DFT results

compound	functional	remark	E(substitutional Fe) − E(most stable Fe state there) [eV]	E(Fe_Cu + V_Cu pair) − E(most stable Fe state there) [eV]
migration of Fe atoms through the bulk copper lattice	RPBE	the same calculation in r2SCAN missed its lab check	0.00	1.00